Simulation summary

optPBE-vdW predicts that La3NiIn3Ge2 [P-62m, No. 189] has an electronic density of states near the Fermi level (within about 0.2 eV) of 0.590 states/eV per atom.